DFT results

- Rb2Tl2Se2S in C2/m: r2SCAN+rVV10 cell volume per atom 34.3 A^3/atom